Computed values

We ran HSE06+D3(BJ) on SiS2 (No. 205) (remark: doubtful: it includes the strain energy of another functional's geometry) and found that its relative energy E_rel (reference: P6322 structure) is 90.80 meV/atom.